We ran r2SCAN on the (11-20) surface of Y4Cd3In (R-3m) and found that its surface energy per unit area is 1.06 J/m2.
When Hf3ScN4 (#166) is calculated with r2SCAN, the V/N is 11.5 A^3/atom.
When Mg3Li2Si2 (#160) is calculated with r2SCAN, the net magnetic moment μ is 0.00 μB/atom.
When Fe4Ba4O11 (#38) is calculated with r2SCAN, the largest altermagnetic splitting between spin-up and spin-down bands is 0.25 eV, the mean altermagnetic spin-splitting energy ⟨ΔE⟩ is 0.029 eV and the stabilization energy of the best altermagnetic state over the best non-altermagnetic state is 0.0 meV per magnetic atom.
We ran r2SCAN on the (0001) face of MoV3O6 (#146) and found that its surface energy per unit area is 1.65 J/m2.
We ran r2SCAN on the (111) face of In4Au3La (#123) and found that its surface energy per unit area is 0.78 J/m2.
When Ba3InB3O9 (#148) is calculated with r2SCAN, the net magnetic moment μ is 0.00 μB/atom.
We ran r²SCAN+DMFT at 600 K with a fixed double counting on Ga3Ti10Sb3 (#42) (double counting: fixed, bands: r2scan, kelvin: 600) and found that its proportion of states on the magnetic ions at the poorer edge of the DMFT band gap, defined as 0 if the gap is absent or set by a broad band is 0.00 %.
When Pt8YLaB2 (#191) is calculated with r2SCAN, the V/N is 16.4 A^3/atom.
We ran r²SCAN+rVV10 on the (100) face of CdAs2 (#98) and found that its surface energy per unit area is 0.69 J/m2.
We ran r2SCAN on the (112) surface of CrAl3 (I4/mmm) and found that its E_vac − EF is 4.24 eV.
We ran HSE06 on RuCuO4 (#30) and found that its highest magnetic moment on any atom is 1.39 μ_B, its saturation magnetization is 0.00 T and its magnetic energy difference ΔE = E_other − EFM (lowest-energy other order) is -151 meV per magnetic atom.
We ran r2SCAN on CuPdS2 (Pmna) and found that its bulk modulus B0 is 95 GPa.
When VNi (P4/mmm) is calculated with PBEsol+DMFT at 600 K with a fixed double counting, the proportion of states on the magnetic ions at the poorer edge of the DMFT band gap, defined as 0 if the gap is absent or set by a broad band is 0.00 %.
When Th3N4 (#166) is calculated with r²SCANh, the net magnetic moment μ is 0.00 μB/atom.
When ZrBa6O8 (#225) is calculated with r2SCAN, the V/N is 20.9 A^3/atom.